Computed values

When ThOs$_2$B$_2$ (Fddd, No. 70) (+1.5% biaxial strain parallel to (010)) is calculated with DFT-r2SCAN, the DOS within ~0.2 eV of E$_F$ is 0.278 states/eV per atom, the E$_{strain}$ is 8.013 meV per atom and the average in-plane normal stress (+ tensile, − compressive) is 5.537 GPa. When hexagonal gadolinia (P$\bar{3}$m1, No. 164) is calculated with DFT-PBEsol, the second-order elastic constant C$_{44}$ is 78.38 GPa and the highest spin moment of any atom is 6.759 μB.